rhombohedral Sn3Si5 (R3m) by HSE06 → volume 25 A^3/atom